With SevenNet-l3i5 (machine-learned potential), we obtain for TaNbSe₅ in P2/m, #10 a lowest Γ-point phonon frequency excluding acoustic modes (imaginary reported as negative) of -33.47 cm⁻¹. Calculations on AgIn in P4/mmm, #123 (+2% biaxial strain in the (110) plane) with r²SCAN yield a cell parameter a of 3.083 Å, a unit-cell edge length c of 4.380 Å, a mass density of 8.890 g/cc, an average nearest-neighbor distance ⟨dNN⟩ of 3.057 Å, a shortest In–neighbor distance in the first coordination shell of 3.057 Å and a largest In–ligand distance in the first coordination shell of 3.122 Å. With PBEsol, we obtain for Sc₄InAlN₆ in Cm, #8 an E_form of -1.52 eV atom⁻¹. With PBE+D3(BJ), we obtain for B₂NP in Pmm2, #25 (at 1.5 GPa) (remark: doubtful: the gap is so narrow that the bands may be inverted) an electron effective mass m* of 0.57 m₀. With PBEsol, we obtain for SrCaRuO₄ in I4mm, #107 a cell parameter a of 3.802 Å, a unit-cell edge length c of 12.38 Å, a mass density of 5.431 g/cc and an average nearest-neighbor distance ⟨dNN⟩ of 2.058 Å. With SevenNet-0 (machine-learned potential), we obtain for Hf2ZrTi3H6 in Pm a volume per atom of 11.4 Å^3/atom. With GFN1-xTB (tight binding), we obtain for ordered Sn₀.₁Si₀.₄Ge₀.₅ in I4̄, #82 (-1% uniaxial strain along [001]) a volume per atom of 23.8 Å^3/atom. With PET-OMat-S (machine-learned potential), we obtain for TiW in Cmmm, #65 a lowest Γ-point phonon frequency excluding acoustic modes (imaginary reported as negative) of 141.7 cm⁻¹.